Calculated properties

Compound; Space group; Theory; Calculated energy band gap [eV]
SiSn; P3m1; optB88-vdW; 0.0